{"compound": "interstitial H near the interface of amorphous ZrO2 on amorphous Al2O3", "system": "1.9 Å into the amorphous ZrO2 from interface 2, bonded to 1 O at charge +1, bonded to 2 Zr at charge -1", "method": "r2SCAN meta-GGA", "remark": "one site in one model; the glass itself may hold the carrier; the same calculation in HSE06 missed its lab check", "transition level above valence band of amorphous ZrO2 (+1/-1) [eV]": 3.16}